{"compound": "EtCOOH adsorbed on amorphous SiO2 with 4.1 F per nm²", "system": "coverage 0.69 per nm², intact", "method": "HSE06-D3//r2SCAN+rVV10", "remark": "not checked against measurements; one small patch, and a learned potential made the glass; the surface is metastable, as it has a lower form", "adsorption energy (negative if bound) [eV]": -0.66}
{"compound": "octafluorocyclobutane adsorbed on bare Si(100), with buckled dimers (p(2×2))", "system": "associative (non-dissociative) adsorption at 0.85 nm⁻²", "method": "r2SCAN+rVV10", "remark": "this method missed its lab check; at best metastable, as a reacted form is lower in r2SCAN+rVV10", "adsorption energy (negative if bound) [eV]": -0.39}
{"compound": "PEt3 adsorbed on hydroxylated α-Al2O3(0001), with 15.3 bridging OH per nm²", "system": "associative (non-dissociative) adsorption at 0.73 nm⁻²", "method": "r2SCAN+rVV10", "remark": "not checked against measurements", "adsorption energy (negative if bound) [eV]": -0.77}
{"compound": "H2S adsorbed on the hydroxylated (-111) surface of monoclinic HfO2 carrying 2.3 terminal OH, 2.3 bridging OH and 2.3 H2O per nm²", "system": "associative (non-dissociative) adsorption at 0.76 nm⁻²", "method": "RPA+rSE@PBEsol//r2SCAN+rVV10", "remark": "not checked against measurements; at best metastable, as a reacted form is lower in r2SCAN+rVV10", "adsorption energy (negative if bound) [eV]": -0.67}